Simulation summary

[r2SCAN] scandium chromium oxide ScCrO4 (space group I4_1/amd, No. 141), optimized from an orthorhombic Fddd starting geometry: density ρ = 3.798 g/cm³, mean nearest-neighbour (NN) spacing = 1.775 Å, unit-cell parameter a = 6.797 Å, cell parameter along the c axis = 6.093 Å, shortest interatomic distance involving Cr = 1.702 Å
[BEEF-vdW] Co4Ni (space group Immm), +1.6% biaxial strain in the (100) plane, other dimensions held: N(E) within ~0.2 eV of E_F = 1.198 states/eV per atom, spin polarization P close to the Fermi level = -76.11 %, maximum spin magnetic moment on a single atom = 1.751 Bohr magnetons, E(ε) − E(0) = 7.559 meV atom⁻¹, mean in-plane stress σ_∥ (positive = tensile) = 6.824 GPa
[MACE-MPA-0 (machine-learned potential)] CuAg2In2 (space group P-3m1): V/N = 21 A^3/atom
[HSE06] CaZnPH (space group P6_3mc, No. 186) (remark: doubtful: it includes the strain energy of another functional's geometry): ΔE_f = -0.8 eV/atom
[r2SCAN] Mg5Ni6Al intermetallic (space group Immm, No. 71), lattice parameters set to Mg5Pt6Al values: compression modulus = 55 GPa
[vdW-DF3-opt1] Hf3Se2Te4 (space group P-3m1): N(E) within ~0.2 eV of E_F = 0.275 states/eV per atom
[HSE06] calcium iridium sulfide Ca5Ir3S12 (space group P-62m, No. 189), ε_[1-100] = -0.8%, uniaxial: calculated electronic band gap = 0.0 eV
[PET-MAD-S 1.6+D3(BJ) (machine-learned potential)] BiSF (space group Pnma): compression modulus = 43 GPa